amorphous Si₄O₅N₂ network, one NO molecule, at one cell's lowest site, centred 2.69 Å from the nearest atom of the undisturbed glass, closest contact N to O 2.72 Å by r²SCAN+rVV10 (remark: not checked against measurements; a learned potential made the glass; the search can miss sites where the gas takes an electron or reacts) -> insertion energy (from the gas phase, negative when bound) -0.28 eV, change in zero-point energy on dissolution 0.04 eV
hafnium in P6₃/mmc, nitrogen interstitial, most stable site, N next to 6 Hf, N taken from N2 gas by r²SCAN+rVV10 on rescaled r²SCAN geometries (remark: the same calculation in r2SCAN missed its lab check on heats of solution) -> solution energy E_sol excluding zero-point energy -4.46 eV, impurity solution energy after r2SCAN zero-point correction -4.44 eV
palladium in Fm3̄m, one nitrogen atom captured by a single vacancy, N next to 5 Pd, including the vacancy's formation, N taken from N2 gas by r2SCAN (remark: not checked against measurements; run without spin, though r2SCAN would give the crystal moments) -> solution energy E_sol excluding zero-point energy 2.14 eV, heat of solution with zero-point correction 2.16 eV
an extra Ru atom in phosphosilicate glass with one P to eight Si, charge +3, Fermi level at mid-gap, mean over cells' lowest sites by r²SCAN+rVV10 on r²SCAN geometries (remark: not checked against measurements; the glass is a bond-switching model) -> formation energy in the Ru-rich limit (bulk Ru reference) 8.69 eV, solution energy referenced to the isolated Ru atom 2.02 eV